Calculated properties

compound; space group; case; theory; remark; result
L12 TiPt₃; -; -; HSE06 hybrid DFT; -; "average DOS within approximately ±0.2 eV of the Fermi level 0.173 states/eV per atom; average electron speed at the Fermi level 4.056 10⁵ m/s"
MoPd₂(112̄0) slab; R3̄m; 11.0 Å slab; GGA-PBEsol; -; average DOS within approximately ±0.2 eV of the Fermi level 0.955 states/eV per atom
MnRuIrGe(110) slab; F4̄3m; 6.3 Å slab; r2SCAN meta-GGA; -; "average DOS within approximately ±0.2 eV of the Fermi level 0.750 states/eV per atom; spin polarization near the Fermi level 1.60 %; maximum atom-resolved spin moment 4.059 Bohr magnetons"
Sc₄GeS₃; -; film with its surfaces parallel to the (100) planes, thickness ≈ 8 Å; HSE06 hybrid DFT; doubtful; average DOS within approximately ±0.2 eV of the Fermi level 0.262 states/eV per atom
Zr4TiIn5; P4/mmm; (110) surface, 6.5 Å film; r2SCAN meta-GGA; -; average DOS within approximately ±0.2 eV of the Fermi level 1.096 states/eV per atom
PdAuIn₂(110) slab; Fm3̄m; 9.4 Å slab; rev-vdW-DF2; doubtful; average DOS within approximately ±0.2 eV of the Fermi level 0.427 states/eV per atom
YSc₂Sb₃; I4/mmm; -; r2SCAN meta-GGA; -; average DOS within approximately ±0.2 eV of the Fermi level 0.130 states/eV per atom
Pt₃Ga(101) slab; I4/mcm; 9.0 Å slab; TM; -; average DOS within approximately ±0.2 eV of the Fermi level 0.716 states/eV per atom
BaAl2Ge2; I4/mmm; (100) surface, 8.5 Å film; DFT-LDA; doubtful; average DOS within approximately ±0.2 eV of the Fermi level 0.467 states/eV per atom
SrLaPt₂P₂(112̄0) slab; P3̄m1; 4.1 Å slab; r2SCAN+SOC; doubtful; average DOS within approximately ±0.2 eV of the Fermi level 0.383 states/eV per atom
Ni₃AsS; Pmc2₁; -; MS-PBEl; -; average DOS within approximately ±0.2 eV of the Fermi level 0.714 states/eV per atom
Ba₈Au₂P(100) slab; C2/m; 19.9 Å slab; mTASK; -; average DOS within approximately ±0.2 eV of the Fermi level 0.655 states/eV per atom